Simulation summary

HISS run on an O vacancy with added Se near the interface of amorphous SiO2 on amorphous InGaZnO4 (model 2), 0.5 Å into the amorphous InGaZnO4 from interface 1 (remark: one site in one model; includes a wider rearrangement of the stack; not checked against measurements) finished: energy required to remove the Se atom to a free neutral atom at fixed defect charge +1 = 2.97 eV, energy required to remove the Se atom to a free neutral atom at fixed defect charge 0 = 4.44 eV, E_bind of Se (isolated-atom reference, positive = stable against loss of the atom), E_F at the amorphous InGaZnO4 CBM = 4.44 eV
HISS run on missing O atom with Se added, near the boundary of amorphous Al2O3 on amorphous InGaZnO4, 0.6 Å from interface 1 on the amorphous Al2O3 side (remark: one site in one model; a lower structure may be missing; includes a wider rearrangement of the stack; not checked against measurements) finished: energy required to remove the Se atom to a free neutral atom at fixed defect charge +2 = -0.05 eV, E_bind of Se (isolated-atom reference, positive = stable against loss of the atom), E_F at the amorphous InGaZnO4 CBM = 1.42 eV